We ran PET-OMAD-S (machine-learned potential) on indium arsenate (Cmcm, No. 63) and found that its VRH shear modulus G is 40.70 GPa, its E_VRH is 104.0 GPa, its frequency of the highest optical mode at Γ in the computed cell is 872.1 cm^-1, its ν (Hill average) is 0.277, its longitudinal sound speed in the polycrystalline material is 5.008 km/s and its transverse acoustic velocity v_T in polycrystalline form is 2.781 km/s.
When Al₆As₄InSb₃ (C2/m, No. 12) is calculated with DFT-PBEsol, the formation energy per atom is -0.10 eV atom⁻¹.